Simulation summary

At the rev-vdW-DF2 level, the band of the scissor of SiH2 bonded to C and Si (one mode per cell) at the reacting site before the step SiH2CH3* → SiH* + CH4(g) (at two bonded surface atoms (Si-SiH2CH3 and Si-H)) on Si(110) with adsorbed H covering the rest of the surface (1.3 nm² cell) shows a harmonic wavenumber of 898 cm-1.
At the r²SCAN+rVV10 level, the band of the C-H stretch of CH bonded to two C and Hf (5 modes per cell) at the reacting site after the step O-Hf(C5H5)(NMe2)2* → O-HfH(C5H5)(NMe2)* + MeN=CH2 (earlier: HfCp(NMe2)3 binds at O-H and loses NMe2 as HNMe2) on α-cristobalite SiO2(101) with a single-silanol density of 4.9 nm⁻² (1.6 nm² cell) (remark: such values missed their lab check in r2SCAN+rVV10; the product may have lower forms) shows a harmonic wavenumber (intensity-weighted mean) of 3235 cm-1, an anharmonic wavenumber (Morse estimate) of 3112 cm-1 and a harmonic wavenumber with D in place of H of 2402 cm-1.